When AlLaNi (P4/nmm) is calculated with optB88-vdW, the calculated electronic band gap is 0.00 eV. When AlLaNi (phase not stated) is measured, the band gap is 0 eV (a metal, no gap).
We ran r²SCAN-L on MgYCu4 (F-43m) and found that its atomic volume is 15.5 Å3/atom.
When BaSrWMoO8 (I-4) is calculated with r²SCANh, the calculated electronic band gap is 5.44 eV.
We ran HSEsol on Ag2Sn (P-1) and found that its density of states N(E) averaged over approximately EF ± 0.4 eV is 0.277 states/eV per atom.